Computed values

Formula & Space group & System & Theory & Remark & avg. 1NN radial relaxation around the defect (+ outward, − inward) [Å] & Largest displacement magnitude among host-lattice atoms [Å] \\
\hline
Mg$_{7}$In$_{2}$Ga & P3m1, No. 156 & neutral Ga monovacancy, supercell size: 70 atoms & r²SCAN & - & -0.070 & 0.574 \\
WSSe & Pmma & neutral Se vacancy, 24-atom cell & r²SCAN+D3(BJ) & - & -0.067 & 0.088 \\
Pt7Ag & Fm-3m & neutral Pt-on-Ag antisite, 32-atom cell & r²SCAN & - & -0.010 & 0.010 \\
SiGeO$_{4}$ & Cmmm, No. 65 & neutral Ge monovacancy, supercell size: 24 atoms & r²SCAN & - & 0.077 & 0.114 \\
CaMn$_{6}$As$_{4}$ & P$\bar{6}$m2, No. 187 & neutral Ca-on-As antisite (9-fold site), supercell size: 33 atoms & r²SCAN & not the ground state & 0.181 & 0.203 \\
HfNiAl & P$\bar{6}$2m, No. 189 & neutral Ni monovacancy (9-fold site), supercell size: 27 atoms & r²SCAN & - & -0.007 & 0.061 \\
Mo3SnS5Se3 & P3m1 & neutral Sn-on-S antisite (site 1 of 5), 36-atom cell & r²SCAN+D3(BJ) & - & 0.147 & 0.206 \\
Ba2SrInO & P4/mmm & neutral In vacancy, 40-atom cell & r²SCAN & - & 0.073 & 0.234 \\
La2CoAl8 & P4/mmm & neutral Al vacancy (site 3 of 3), 33-atom cell & r²SCAN & - & -0.309 & 1.238 \\
TaW$_{4}$Ir$_{5}$ & P4/mmm, No. 123 & neutral W monovacancy (site 2 of 2), supercell size: 40 atoms & r²SCAN & - & -0.037 & 0.124 \\
Ga$_{4}$BAs$_{5}$ & I$\bar{4}$, No. 82 & neutral As monovacancy (next to 4 Ga), supercell size: 40 atoms & r²SCAN & - & -0.317 & 0.339 \\
AuAg12Sn3 & Amm2 & neutral Ag vacancy (site 4 of 7), 32-atom cell & r²SCAN & - & -0.040 & 0.107 \\
Mg$_{2}$PbF$_{6}$ & P$\bar{3}$1m, No. 162 & neutral Mg monovacancy, supercell size: 27 atoms & r²SCAN & - & 0.280 & 0.287 \\
NbWMo$_{2}$Se$_{8}$ & Imm2, No. 44 & neutral Se monovacancy (site 3 of 4), supercell size: 24 atoms & r²SCAN+rVV10 & - & -0.026 & 0.041 \\
Mg$_{14}$GaSn & P4/mmm, No. 123 & neutral Mg monovacancy (site 1 of 5), supercell size: 32 atoms & r²SCAN & - & -0.019 & 0.047 \\
Cs$_{2}$Al$_{2}$P$_{2}$S & C2/m, No. 12 & neutral S monovacancy, supercell size: 35 atoms & HSE & - & -0.197 & 0.197 \\
Ga$_{3}$PAs$_{2}$ & P3m1, No. 156 & neutral P-on-Ga antisite (site 2 of 6), supercell size: 36 atoms & r²SCAN & - & 0.029 & 0.148 \\
Ti5Ru8Al3 & P2/m & neutral Ti vacancy (next to 8 Ru), 32-atom cell & r²SCAN & - & -0.009 & 0.079 \\
VW3Se8 & Pmm2 & neutral W vacancy (site 3 of 3), 24-atom cell & r²SCAN+D3(BJ) & - & 0.006 & 0.095 \\
Au9CuIn2 & P4/mmm & neutral In vacancy, 24-atom cell & r²SCAN & - & -0.057 & 0.094 \\
ScFe$_{4}$Ga & F$\bar{4}$3m, No. 216 & neutral Fe monovacancy, supercell size: 24 atoms & r²SCAN & - & -0.029 & 0.091 \\
Ti$_{3}$Au$_{2}$In & P4/mmm, No. 123 & neutral Ti-on-In antisite, supercell size: 24 atoms & r²SCAN & - & -0.015 & 0.029 \\
Mg$_{4}$RhNi & I422, No. 97 & neutral Ni-on-Mg antisite, supercell size: 24 atoms & r²SCAN & - & -0.064 & 0.196 \\
InAl$_{7}$PAs$_{7}$ & Cm, No. 8 & neutral P-on-As antisite (site 2 of 5), supercell size: 32 atoms & r²SCAN & - & -0.051 & 0.059 \\